Relaxed structures from a DFT study of these cases:
- an N vacancy with added 2 F near the interface of SiO2 on the polar faces of Al0.25Ga0.75N
- an N vacancy near the interface of SiO2 on the polar faces of Al0.25Ga0.75N

They can include metastable forms and reference structures, such as a clean host or a free molecule. Learned potentials proposed many of the starting structures, and made any amorphous part.

A periodic cell (Al20F2Ga59H6N74O73Si33, net moment 1 μB), relaxed in r2SCAN:
267
Lattice="11.4786 0 0 -0.4415 11.4701 0 0.8757 -0.6175 24.9292" pbc="T T T"
N 2.264 8.839 0.427
N 8.458 7.181 0.486
N 4.585 11.058 0.57
N 9.363 4.156 0.664
N 6.208 4.893 0.726
N 3.261 5.716 0.692
N 0.122 6.445 0.674
N 5.39 7.929 0.664
N 0.996 3.392 0.823
N 10.716 9.559 0.821
N 7.743 10.319 0.822
N 1.834 0.41 0.854
N 10.335 1.136 0.914
N 7.185 1.901 0.852
N 4.095 2.697 0.944
Ga 7.994 5.406 1.237
Ga 1.883 7.027 1.235
Ga 10.257 7.709 1.211
Ga 4.058 9.293 1.192
Ga 6.753 0.081 1.329
Ga 3.703 0.846 1.283
Ga 11.117 4.698 1.309
Ga 7.181 8.512 1.29
Al 1.011 10.061 1.259
Al 0.554 1.658 1.44
Ga 8.973 2.393 1.385
Ga 2.745 3.977 1.4
Al 4.983 6.171 1.352
Al 9.447 10.853 1.406
Ga 5.873 3.17 1.479
N 7.992 5.446 3.225
N 1.933 7.007 3.225
N 10.234 7.717 3.188
N 7.118 8.481 3.237
N 4.067 9.222 3.201
N 1.059 9.979 3.175
N 6.732 0.087 3.287
N 3.685 0.851 3.268
N 0.586 1.646 3.303
N 8.93 2.405 3.329
N 2.765 3.997 3.334
N 11.13 4.686 3.256
N 4.966 6.213 3.254
N 9.404 10.792 3.283
N 5.867 3.205 3.393
Ga 1.904 0.323 3.848
Ga 0.124 6.477 3.844
Al 5.384 7.979 3.84
Al 2.338 8.753 3.848
Ga 10.74 9.496 3.836
Ga 10.281 1.123 3.898
Ga 7.166 1.877 3.945
Ga 4.077 2.657 3.917
Ga 0.992 3.439 3.927
Ga 9.354 4.211 3.9
Al 6.276 4.973 3.904
Al 3.221 5.743 3.884
Ga 8.475 7.218 3.868
Ga 7.622 10.269 3.884
Ga 4.53 11.015 3.892
N 1.886 0.332 5.797
N 10.269 1.111 5.833
N 9.401 4.216 5.847
N 6.275 4.964 5.801
N 3.189 5.746 5.786
N 0.142 6.445 5.813
N 8.477 7.239 5.821
N 5.372 8.012 5.753
N 2.356 8.728 5.771
N 10.73 9.504 5.784
N 7.579 10.301 5.844
N 7.142 1.841 5.886
N 4.066 2.652 5.859
N 0.955 3.447 5.859
N 4.552 11 5.885
Al 6.738 0.086 6.433
Ga 3.637 0.857 6.426
Ga 0.565 1.626 6.436
Ga 8.938 2.404 6.424
Al 11.141 4.7 6.436
Al 1.881 6.971 6.39
Ga 10.261 7.726 6.43
Al 4.085 9.221 6.401
Ga 1.013 10.016 6.427
Ga 9.388 10.776 6.406
Ga 5.84 3.185 6.483
Ga 2.739 3.958 6.46
Ga 8.031 5.457 6.493
Ga 4.958 6.233 6.494
Ga 7.132 8.495 6.468
N 8.927 2.39 8.343
N 11.14 4.672 8.318
N 1.887 6.947 8.274
N 4.123 9.2 8.331
N 9.381 10.767 8.342
N 6.722 0.101 8.357
N 3.623 0.875 8.409
N 0.595 1.577 8.374
N 5.801 3.214 8.447
N 2.776 3.901 8.399
N 7.978 5.433 8.441
N 10.229 7.745 8.371
N 7.086 8.473 8.436
N 1.019 10.072 8.392
N 5.003 6.234 8.485
Ga 4.502 11.02 8.735
Ga 10.255 1.102 8.927
Ga 2.318 8.71 8.924
Al 1.894 0.362 9
Ga 7.162 1.92 8.983
Al 4.062 2.653 9.001
Ga 0.983 3.391 9.013
Ga 9.372 4.177 8.995
Ga 0.105 6.467 8.958
Ga 10.705 9.513 9.005
Ga 7.62 10.26 8.97
Al 6.267 4.949 9.13
Ga 3.201 5.693 9.064
Ga 8.471 7.22 9.08
Al 5.382 7.983 9.134
N 10.211 1.121 10.83
N 4.039 2.672 10.845
N 2.309 8.683 10.841
N 1.859 0.371 10.904
N 7.218 1.937 10.932
N 9.378 4.123 10.907
N 11.598 6.492 10.853
N 7.658 10.276 10.893
F 4.502 10.761 10.917
N 0.935 3.301 10.954
N 3.144 5.725 11.013
N 8.477 7.229 11.014
N 10.73 9.54 10.997
N 6.279 4.932 11.087
N 5.313 8.051 11.11
Ga 1.064 10.03 11.344
Al 0.458 1.536 11.496
Al 8.996 2.409 11.527
Ga 11.154 4.69 11.486
Al 1.799 6.951 11.531
Ga 9.418 10.824 11.513
Ga 7.006 0.205 11.565
Ga 5.777 3.11 11.604
Ga 2.679 3.931 11.655
Ga 8.117 5.414 11.689
Ga 10.281 7.702 11.72
Ga 7.173 8.505 11.675
Al 3.885 9.156 11.725
Ga 4.912 6.185 11.807
Ga 3.453 1.187 11.936
O 11.614 0.919 13.1
O 6.724 -0.276 13.229
O 9.224 2.136 13.226
O 5.357 2.18 13.151
H 2.714 3.708 13.173
O 11.35 5.06 13.233
F 1.832 7.157 13.179
H 10.393 7.87 13.232
O 3.042 9.6 13.193
O 8.683 5.298 13.402
O 7.513 8.854 13.443
O 4.999 6.131 13.631
O 8.966 11.064 13.674
Si 10.233 1.094 13.93
Si 7.424 10.345 14.018
Si 10.089 5.243 14.199
Si 5.382 2.439 14.75
Si 3.158 9.339 14.817
O 6.496 3.614 14.934
Si 4.303 6.387 15.071
O 3.717 7.881 15.116
O 3.86 2.796 15.183
O 10.201 4.01 15.243
O 10.165 6.559 15.188
O 4.243 10.457 15.18
O 3.088 5.309 15.285
O 10.665 1.48 15.436
O 6.925 10.493 15.542
O 1.251 3.263 15.644
O 5.884 1.216 15.679
Si 2.778 3.814 15.831
O 1.834 9.524 15.758
Si 5.903 -0.367 15.979
Si 11.162 2.962 15.977
O 7.926 5.565 16.069
Si 7.293 4.065 16.259
O 5.3 6.37 16.388
Si 9.087 6.691 16.37
O 8.704 8.278 16.569
O 10.92 9.747 16.73
O 8.31 2.938 16.819
Si 0.992 9.435 17.148
O 3.056 3.828 17.407
O 6.171 4.171 17.433
Si 9.483 9.423 17.431
O 5.181 10.719 17.506
O 10.804 3.028 17.568
O 8.565 10.735 17.749
Si 5.763 5.695 17.803
O 9.647 6.261 17.833
O 1.081 7.993 17.939
Si 9.271 2.943 18.136
O 1.531 10.578 18.2
O 7.075 6.274 18.62
Si 3.209 4.661 18.762
O 4.5 5.648 18.8
O 1.919 5.615 18.945
O 9.895 8.907 18.917
O 9.114 1.589 18.986
Si 8.606 5.793 18.991
Si 5.516 -0.343 19.055
Si 8.565 0.082 19.11
O 8.81 4.181 19.094
O 4.554 0.959 19.194
Si 1.459 7.125 19.278
O 7.003 0.125 19.435
Si 1.76 -0.33 19.719
O 3.415 3.492 19.847
O 2.123 1.233 19.924
O 4.571 9.791 19.853
O 2.695 7.891 19.987
Si 3.596 1.914 20.106
O 11.273 10.876 20.147
Si 10.049 9.839 20.24
O 11.705 6.895 20.333
O 9.045 6.491 20.376
O 8.756 10.78 20.392
Si 3.347 9.173 20.722
O 2.235 10.346 20.792
Si 10.323 7.138 21.126
O 10.208 8.732 21.387
O 4.285 1.937 21.566
O 5.751 -0.233 22.087
O 3.654 8.705 22.259
Si 5.214 1.176 22.616
O 10.191 6.48 22.644
O 6.154 8.639 23.137
O 5.334 4.191 23.207
O 1.553 7.309 23.207
O 11.481 4.234 23.271
O 2.732 4.71 23.314
O 6.42 1.94 23.393
O 10.149 1.907 23.367
O 8.763 4.114 23.352
O 7.402 6.26 23.378
O 1.52 0.886 23.48
O 4.671 6.611 23.511
O 8.728 8.335 23.534
Si 2.677 8.392 23.531
Ga 5.987 10.372 23.507
O 8.171 -0.556 23.555
Ga 1.159 5.572 23.644
O 10.309 10.359 23.619
Ga 7.002 3.727 23.708
Si 8.959 6.752 23.673
O 1.954 9.863 23.656
O 4.104 0.641 23.754
Si 10.183 3.455 23.774
Si 4.183 5.079 23.815
Si 6.141 7.235 23.811
Ga 11.252 0.601 23.86
Si 2.679 -0.057 24.022
Si 8.833 9.861 23.978
H 1.899 2.761 24.726
H 11.539 9.034 24.729
H 8.021 1.256 24.756
H 5.073 2.128 24.861

A periodic cell (Al20F2Ga59H6N74O73Si33, charge +1), relaxed in r2SCAN:
267
Lattice="11.4786 0 0 -0.4415 11.4701 0 0.8757 -0.6175 24.9292" pbc="T T T"
N 2.314 8.914 0.447
N 8.506 7.254 0.541
N 4.647 11.148 0.588
N 9.421 4.235 0.697
N 6.257 4.973 0.743
N 3.313 5.797 0.733
N 0.173 6.52 0.722
N 5.442 8.017 0.702
N 1.915 0.501 0.864
N 10.403 1.209 0.936
N 7.247 1.989 0.866
N 4.16 2.777 0.938
N 1.06 3.479 0.852
N 10.782 9.646 0.85
N 7.813 10.413 0.859
Ga 10.318 7.794 1.245
Ga 4.116 9.385 1.207
Ga 6.817 0.171 1.344
Ga 3.778 0.934 1.31
Ga 11.175 4.776 1.346
Ga 8.045 5.476 1.269
Ga 1.938 7.109 1.266
Ga 7.239 8.603 1.321
Al 1.082 10.15 1.278
Ga 9.041 2.472 1.403
Ga 2.814 4.055 1.427
Al 5.042 6.254 1.379
Al 9.518 10.937 1.442
Al 0.624 1.744 1.452
Ga 5.931 3.258 1.496
N 10.318 7.815 3.228
N 4.154 9.325 3.23
N 1.145 10.081 3.198
N 6.819 0.189 3.308
N 3.772 0.959 3.296
N 0.672 1.751 3.325
N 11.213 4.784 3.295
N 8.071 5.54 3.263
N 5.048 6.311 3.289
N 2.016 7.106 3.26
N 7.204 8.579 3.268
N 9.495 10.89 3.317
N 9.015 2.507 3.354
N 5.943 3.305 3.414
N 2.851 4.096 3.367
Ga 1.991 0.426 3.859
Ga 10.367 1.227 3.917
Ga 9.44 4.312 3.932
Al 6.358 5.071 3.933
Al 3.306 5.846 3.917
Ga 0.213 6.576 3.873
Ga 8.559 7.315 3.897
Al 5.473 8.079 3.862
Al 2.427 8.855 3.867
Ga 10.831 9.593 3.862
Ga 7.711 10.368 3.898
Ga 4.62 11.12 3.909
Ga 7.249 1.982 3.956
Ga 4.16 2.765 3.952
Ga 1.079 3.545 3.956
N 1.993 0.449 5.812
N 6.374 5.071 5.842
N 3.292 5.864 5.835
N 5.49 8.12 5.782
N 2.468 8.842 5.793
N 10.842 9.611 5.818
N 10.373 1.234 5.858
N 7.243 1.966 5.9
N 4.16 2.78 5.909
N 1.062 3.577 5.901
N 9.511 4.337 5.888
N 0.258 6.557 5.851
N 8.584 7.347 5.859
N 7.696 10.412 5.857
N 4.665 11.123 5.911
Al 6.869 0.205 6.434
Ga 3.742 0.975 6.439
Ga 0.678 1.749 6.432
Ga 9.033 2.526 6.439
Al 1.988 7.099 6.427
Al 4.204 9.337 6.406
Ga 1.132 10.132 6.435
Ga 9.501 10.893 6.417
Ga 5.944 3.294 6.517
Ga 2.839 4.088 6.513
Al 11.249 4.829 6.484
Ga 8.132 5.567 6.525
Ga 5.067 6.351 6.52
Ga 10.376 7.826 6.452
Ga 7.251 8.618 6.495
N 6.892 0.226 8.344
N 2.015 7.108 8.331
N 4.277 9.327 8.323
N 3.751 1.005 8.43
N 0.736 1.723 8.368
N 9.024 2.526 8.362
N 11.263 4.824 8.392
N 10.372 7.838 8.397
N 1.166 10.202 8.402
N 9.53 10.904 8.358
N 5.909 3.323 8.503
N 2.882 4.063 8.501
N 8.081 5.543 8.485
N 5.126 6.365 8.536
N 7.242 8.611 8.479
Ga 4.665 11.159 8.685
Ga 10.394 1.264 8.891
Ga 2.494 8.873 8.949
Al 2.015 0.499 9.004
Ga 7.275 2.017 9.021
Al 4.173 2.767 9.022
Ga 1.063 3.508 9.041
Ga 9.485 4.295 9.029
Ga 10.849 9.617 8.965
Ga 7.777 10.407 9.019
Ga 3.322 5.897 9.105
Ga 0.261 6.619 9.064
Ga 8.613 7.327 9.092
Al 5.533 8.126 9.145
Al 6.372 5.059 9.173
F 4.932 10.943 10.66
N 10.388 1.349 10.769
N 1.954 0.512 10.897
N 4.084 2.813 10.901
N 9.519 4.227 10.949
N 2.592 8.927 10.886
N 10.92 9.612 10.925
N 7.303 2.02 11.001
N 0.356 6.678 10.997
N 8.65 7.297 11.024
N 7.936 10.425 10.97
N 1.043 3.433 11.065
N 5.49 8.218 11.12
N 6.354 5.017 11.152
N 3.262 5.953 11.16
Ga 2.783 4.134 11.332
Ga 1.215 10.165 11.258
Ga 9.735 11.011 11.398
Al 9.103 2.495 11.545
Ga 11.273 4.869 11.545
Al 0.576 1.59 11.614
Ga 5.848 3.151 11.639
Ga 7.378 8.617 11.65
Al 4.217 9.553 11.634
Ga 7.26 0.297 11.749
Ga 8.218 5.5 11.687
Al 2.011 7.301 11.758
Ga 10.419 7.854 11.763
Ga 5.081 6.377 11.88
Ga 3.398 1.373 12.069
F 3.463 10.908 12.537
O 11.227 0.375 12.945
H 2.278 1.884 13.092
O 5.125 1.935 13.054
O 6.17 10.809 13.109
O 9.053 1.793 13.165
O 11.372 5.143 13.322
H 10.467 8.03 13.284
O 2.169 8.101 13.342
O 8.658 5.101 13.393
O 7.594 8.629 13.449
O 5.012 6.356 13.711
Si 9.987 0.756 14.01
Si 7.229 10.026 14.132
Si 10.043 5.115 14.223
O 8.61 10.919 14.277
Si 5.159 1.968 14.707
O 3.86 9.636 14.744
O 3.256 4.753 14.774
Si 2.654 8.523 14.844
O 6.299 3.099 14.982
O 10.152 3.788 15.143
Si 4.244 6.047 15.098
O 3.67 2.288 15.243
O 5.481 0.544 15.35
O 10.7 1.288 15.34
O 10.002 6.367 15.259
O 6.39 9.847 15.497
O 1.167 3.077 15.576
O 3.235 7.218 15.564
Si 2.721 3.516 15.695
Si 4.895 10.442 15.72
O 1.533 9.149 15.814
Si 11.09 2.759 15.928
O 7.757 5.192 16.012
Si 7.13 3.695 16.249
O 5.196 5.922 16.421
Si 8.849 6.377 16.377
O 8.375 7.931 16.556
O 10.643 9.377 16.648
O 8.235 2.623 16.72
O 3.002 3.907 17.201
Si 0.686 9.155 17.189
O 4.417 10.283 17.247
Si 9.2 9.103 17.331
O 10.695 2.768 17.51
O 6.07 3.78 17.478
O 8.323 10.454 17.515
O 9.463 5.957 17.816
Si 5.641 5.297 17.874
O 0.855 7.772 18.04
Si 9.156 2.632 18.069
O 1.154 10.382 18.174
Si 3.017 4.448 18.706
O 6.95 5.902 18.662
Si 4.659 10.868 18.746
Si 8.238 -0.214 18.844
O 8.903 1.254 18.847
O 9.6 8.654 18.838
O 6.644 -0.17 18.87
O 4.238 0.756 18.943
O 4.391 5.298 18.89
O 1.729 5.385 18.927
Si 8.497 5.456 19.017
O 8.706 3.842 19.06
Si 1.324 6.894 19.328
O 3.014 3.149 19.632
Si 0.973 10.841 19.738
O 4.242 9.691 19.785
Si 3.385 1.636 20.014
O 2.656 7.547 19.977
O 1.952 0.856 20.085
Si 9.68 9.631 20.136
O 10.883 10.709 20.093
O 8.309 10.478 20.178
O 8.982 6.141 20.392
O 11.604 6.747 20.424
Si 3.12 8.931 20.674
O 1.787 9.851 20.72
Si 10.172 6.963 21.124
O 4.295 1.818 21.345
O 9.879 8.547 21.294
O 5.78 -0.234 22.056
O 3.584 8.619 22.202
Si 5.237 1.204 22.501
O 10.13 6.452 22.687
O 6.448 2.001 23.242
O 6.146 8.71 23.168
O 5.335 4.225 23.252
O 11.518 4.295 23.297
O 1.491 7.409 23.305
O 10.197 1.96 23.414
O 8.787 4.138 23.389
O 2.757 4.81 23.352
O 7.417 6.318 23.426
O 1.566 0.958 23.506
Ga 6.04 10.455 23.507
O 8.228 -0.493 23.573
O 4.712 6.67 23.553
Si 2.682 8.443 23.551
O 8.743 8.392 23.616
O 10.363 10.403 23.605
O 4.145 0.768 23.698
Ga 7.021 3.76 23.697
Ga 1.174 5.645 23.687
Si 8.964 6.809 23.743
O 2.064 9.958 23.654
Si 10.221 3.513 23.805
Si 6.17 7.311 23.85
Ga 11.305 0.648 23.875
Si 4.213 5.15 23.859
Si 2.752 0.038 24.029
Si 8.89 9.928 24.011
H 8.103 1.341 24.769
H 1.96 2.861 24.755
H 11.598 9.109 24.757
H 5.107 2.193 24.85

A periodic cell (Al20F2Ga59H6N74O73Si33, charge +1), relaxed in r2SCAN:
267
Lattice="11.4786 0 0 -0.4415 11.4701 0 0.8757 -0.6175 24.9292" pbc="T T T"
N 8.492 7.182 0.51
N 2.307 8.843 0.481
N 4.631 11.072 0.595
N 9.416 4.163 0.696
N 3.304 5.722 0.738
N 0.171 6.451 0.722
N 5.42 7.946 0.712
N 6.244 4.902 0.761
N 1.893 0.42 0.884
N 10.389 1.135 0.938
N 7.238 1.912 0.877
N 1.048 3.399 0.859
N 10.762 9.564 0.86
N 7.793 10.339 0.861
N 4.144 2.698 0.962
Ga 10.302 7.714 1.244
Ga 4.103 9.315 1.236
Ga 3.756 0.851 1.318
Ga 11.169 4.704 1.347
Ga 8.038 5.408 1.26
Ga 1.931 7.035 1.286
Ga 7.225 8.527 1.317
Al 1.06 10.071 1.294
Ga 6.798 0.092 1.353
Ga 9.032 2.397 1.406
Ga 2.8 3.979 1.435
Al 5.028 6.182 1.392
Al 9.501 10.859 1.444
Al 0.609 1.661 1.464
Ga 5.921 3.177 1.502
N 10.305 7.725 3.232
N 4.134 9.235 3.248
N 1.13 9.984 3.213
N 6.801 0.092 3.317
N 3.754 0.857 3.304
N 0.657 1.648 3.331
N 11.203 4.696 3.297
N 8.061 5.454 3.254
N 5.03 6.226 3.299
N 2.001 7.019 3.277
N 7.185 8.488 3.269
N 9.481 10.797 3.321
N 9.008 2.411 3.355
N 5.935 3.214 3.418
N 2.835 4.006 3.373
Ga 1.974 0.325 3.877
Ga 10.358 1.128 3.932
Ga 4.148 2.663 3.941
Ga 9.425 4.219 3.921
Al 6.347 4.983 3.925
Al 3.288 5.755 3.926
Ga 0.198 6.486 3.887
Ga 8.544 7.227 3.894
Al 5.452 7.994 3.877
Al 2.41 8.764 3.896
Ga 10.819 9.504 3.875
Ga 7.699 10.274 3.905
Ga 4.602 11.024 3.93
Ga 7.241 1.885 3.952
Ga 1.062 3.438 3.952
N 1.975 0.326 5.829
N 6.366 4.976 5.828
N 3.269 5.763 5.84
N 5.455 8.029 5.801
N 2.451 8.738 5.832
N 10.838 9.512 5.834
N 10.368 1.114 5.875
N 7.239 1.853 5.889
N 4.152 2.659 5.888
N 1.041 3.439 5.888
N 9.492 4.226 5.872
N 0.24 6.453 5.873
N 8.565 7.251 5.854
N 7.684 10.303 5.866
N 4.647 11.009 5.931
Al 6.851 0.097 6.435
Ga 3.719 0.861 6.449
Ga 9.03 2.411 6.431
Ga 9.489 10.775 6.442
Ga 0.673 1.617 6.474
Ga 5.938 3.185 6.475
Ga 2.819 3.963 6.467
Al 11.235 4.696 6.455
Ga 8.128 5.468 6.508
Ga 5.052 6.247 6.51
Al 1.974 6.997 6.459
Ga 10.35 7.74 6.457
Ga 7.221 8.509 6.495
Al 4.174 9.239 6.466
Ga 1.122 10.022 6.494
N 6.878 0.119 8.337
N 11.252 4.656 8.344
N 3.717 0.889 8.422
N 0.736 1.553 8.425
N 9.036 2.398 8.352
N 5.914 3.211 8.441
N 2.86 3.91 8.412
N 1.996 6.991 8.38
N 10.333 7.76 8.404
N 4.231 9.237 8.428
N 9.514 10.758 8.389
N 8.094 5.446 8.467
N 5.11 6.245 8.514
N 7.183 8.489 8.473
N 1.167 10.074 8.481
Ga 4.652 11.081 8.738
Ga 10.378 1.118 8.912
Ga 0.174 6.457 8.942
Ga 7.281 1.921 8.996
Al 4.167 2.666 8.952
Ga 9.481 4.17 9.003
Ga 3.318 5.68 9.039
Ga 7.734 10.274 8.99
Al 2.034 0.347 9.109
Ga 1.082 3.366 9.053
Al 6.379 4.939 9.098
Ga 8.57 7.247 9.096
Ga 2.458 8.761 9.095
Ga 10.866 9.513 9.062
Al 5.487 8.001 9.182
F 5.314 0.076 10.663
N 10.361 1.15 10.805
N 4.135 2.7 10.793
N 9.499 4.108 10.918
N 0.174 6.455 10.862
N 7.793 10.286 10.941
N 7.357 1.965 10.966
N 1.029 3.255 11.016
N 3.248 5.683 11.034
N 8.58 7.256 11.036
N 10.917 9.543 11.037
N 2.095 0.345 11.095
N 6.395 4.875 11.052
N 2.426 8.605 11.089
N 5.44 7.988 11.158
Al 1.878 6.874 11.25
Ga 9.6 10.841 11.383
Ga 5.873 3.057 11.544
Ga 11.25 4.652 11.52
Ga 7.14 0.217 11.603
Al 0.573 1.47 11.604
Al 9.119 2.394 11.55
Ga 2.783 3.864 11.649
Ga 8.222 5.413 11.611
Ga 3.792 1.064 11.723
Ga 5.072 6.1 11.725
Ga 10.376 7.733 11.734
Ga 7.287 8.527 11.742
Ga 1.196 10.008 11.808
Al 3.997 8.734 12.11
F 4.002 10.395 12.441
O 11.502 0.61 13.079
O 4.982 1.896 13.055
O 9.278 1.986 13.224
H 2.81 3.721 13.164
H 10.523 7.861 13.249
O 6.874 -0.052 13.314
O 11.434 5.152 13.253
O 8.722 5.301 13.325
O 7.377 8.921 13.517
O 5.089 6.034 13.56
O 1.585 9.748 13.581
Si 10.198 0.933 14.038
O 3.558 8.023 13.991
Si 10.103 5.267 14.147
Si 7.327 10.389 14.191
O 8.879 11.009 14.226
O 6.356 3.435 14.626
Si 5.121 2.348 14.654
Si 2.652 9.348 14.69
Si 4.173 6.546 14.768
O 3.802 10.439 14.939
O 2.914 5.535 15.035
O 3.707 2.992 15.104
O 10.071 3.986 15.117
O 10.136 6.559 15.147
O 10.762 1.507 15.437
O 5.465 1.132 15.649
O 1.11 3.457 15.572
O 6.474 10.368 15.58
Si 2.621 4.045 15.7
O 7.715 5.694 15.752
Si 11.054 3.031 15.938
Si 7.058 4.19 15.91
Si 4.998 10.993 15.883
O 2.032 8.873 16.083
Si 8.938 6.719 16.206
O 4.946 6.822 16.198
O 8.659 8.324 16.408
O 8.03 3.125 16.63
O 11.047 9.523 16.647
O 5.793 4.46 16.898
O 2.835 4.159 17.265
Si 1.003 9.123 17.316
Si 9.543 9.401 17.262
O 4.552 10.558 17.361
O 8.745 10.806 17.447
O 10.537 3.127 17.487
Si 5.516 5.936 17.514
O 9.411 6.215 17.67
Si 8.967 3.031 17.96
O 0.957 7.719 18.126
O 6.87 6.375 18.342
O 1.516 10.334 18.292
O 4.359 5.782 18.625
O 8.715 1.623 18.69
Si 3.167 4.676 18.735
Si 8.495 0.033 18.769
Si 8.355 5.834 18.84
O 9.837 8.928 18.791
O 6.953 -0.339 18.894
Si 4.932 10.902 18.895
O 8.472 4.214 18.971
O 4.661 0.846 19.228
O 1.88 5.449 19.32
Si 1.355 6.964 19.511
O 3.584 3.365 19.565
Si 1.75 -0.426 19.758
O 2.174 1.142 19.822
O 4.49 9.634 19.823
Si 3.654 1.825 20.033
Si 9.946 9.858 20.126
O 8.722 10.898 20.12
O 8.823 6.518 20.224
O 2.548 7.82 20.176
O 11.257 10.798 20.18
O 11.517 6.811 20.439
Si 3.296 9.11 20.794
O 2.237 10.332 20.874
Si 10.073 7.126 21.067
O 9.925 8.732 21.273
O 4.264 1.931 21.529
O 5.799 -0.219 22.051
O 3.683 8.703 22.323
Si 5.223 1.18 22.581
O 10.002 6.451 22.558
O 5.356 4.215 23.231
O 6.158 8.655 23.181
O 11.468 4.311 23.286
O 1.575 7.316 23.264
O 10.22 1.924 23.392
O 6.418 1.952 23.372
O 8.775 4.097 23.402
O 2.758 4.696 23.364
O 7.371 6.258 23.433
O 1.564 0.883 23.508
Ga 6.014 10.402 23.504
O 8.205 -0.547 23.578
O 4.662 6.63 23.569
O 8.722 8.34 23.603
Si 2.711 8.383 23.597
O 10.341 10.352 23.623
O 4.145 0.624 23.739
Ga 7.014 3.724 23.733
Ga 1.201 5.578 23.689
Si 8.921 6.753 23.711
O 1.982 9.854 23.717
Si 10.214 3.471 23.803
Ga 11.296 0.594 23.881
Si 4.207 5.085 23.863
Si 6.134 7.256 23.862
Si 2.723 -0.061 24.047
Si 8.867 9.871 24.012
H 8.08 1.263 24.781
H 1.956 2.77 24.763
H 11.588 9.038 24.767
H 5.118 2.116 24.876
